Calculated properties

* W$_2$Ag$_3$Na$_3$O$_6$F$_6$ in #148: r²SCAN+rVV10 crystal density 6.11 g/cc, signed distance to the hull of all other phases (positive above) -21 meV/atom, atomisation energy per atom 4.83 eV per atom